| compound | space group | theory | remark | elastic stiffness constant C44 [GPa] | polycrystalline Poisson's ratio ν (Hill average) | longitudinal wave speed cL in a polycrystal [km s⁻¹] | transverse wave speed cT in a polycrystalline solid [km s⁻¹] | ΘD (elastic) [K] |
|---|---|---|---|---|---|---|---|---|
| Ag2TiF6 | P-31m | AM05 | doubtful: the cell is unstable against strain in DFT | 8.19 | 0.459 | 3.808 | 1.047 | 145.2 |